Calculations on Si2CN4 (100) (Aea2)/SnTe (100) (Fm-3m) with r2SCAN+rVV10 yield a work of separation of 0.707 J m⁻², a minimum interfacial distance of 2.14 Å and an interface dipole potential of 1.11 eV.
With r2SCAN+rVV10, we obtain for Fm-3m CsF(100) on P-62m CaAgAs(10-10) a work of separation of 0.733 J m⁻², a minimum interfacial distance of 2.14 Å and an interface dipole potential of -2.13 eV.
Calculations on HfO2 (011) (Pbca)/ZnO (11-20) (P6_3mc), coincidence cell 2 with r2SCAN+rVV10 yield a work of separation of 1.61 J m⁻², a minimum interfacial distance of 1.96 Å and an interface dipole potential of -0.313 eV.
Calculations on Pnnm OsSb2(010) on P-4m2 AlInAs2(100) [zincblende (110)] with r2SCAN+rVV10 yield a work of separation of 1.44 J m⁻², a minimum interfacial distance of 2.58 Å and an interface dipole potential of -0.103 eV.
With r2SCAN+rVV10, we obtain for PbTiO3 (100) (P4mm)/NaTmS2 (10-14) (R-3m) a work of separation of 1.71 J m⁻², a minimum interfacial distance of 2.38 Å and an interface dipole potential of -0.505 eV.
With r2SCAN+rVV10, we obtain for CaGeN2 (110) (I-42d)/Al2O3 (11-23) (R-3c) a work of separation of 2.01 J m⁻², a minimum interfacial distance of 1.81 Å and an interface dipole potential of -0.736 eV.
With r2SCAN+rVV10, we obtain for Immm CsS(011) on F-43m CdTe(110) a work of separation of 0.172 J m⁻², a minimum interfacial distance of 3.66 Å and an interface dipole potential of -0.903 eV.
With r2SCAN+rVV10, we obtain for the Na2MgS2O6(H2O)2 bilayer a work of separation of 0.520 J m⁻², a shear stiffness of 21.9 GPa/nm and an interlayer gap between outermost atomic planes of 1.37 Å.
Calculations on TiO2 (112) (I4_1/amd)/TlBr (100) (Pm-3m) with r2SCAN+rVV10 yield a work of separation of 0.265 J m⁻², a minimum interfacial distance of 2.85 Å and an interface dipole potential of 0.562 eV.
Calculations on PtSb (10-10) (P6_3/mmc)/TaN (100) (Fm-3m) with r2SCAN+rVV10 yield a work of separation of 1.39 J m⁻², a minimum interfacial distance of 2.43 Å and a ΔΦ (film relative to the substrate) of 1.46 eV.
With r2SCAN+rVV10, we obtain for BeSiN2 (010) (Pna2_1)/CaMg2N2 (10-11) (P-3m1) a work of separation of 1.74 J m⁻², a minimum interfacial distance of 1.77 Å and an interface dipole potential of 2.60 eV.
With r2SCAN+rVV10, we obtain for P4/nbm BaAl2Te4(100) on P63/mmc MoSe2(0001) a work of separation of 0.196 J m⁻², a minimum interfacial distance of 3.66 Å and an interface dipole potential of -0.114 eV.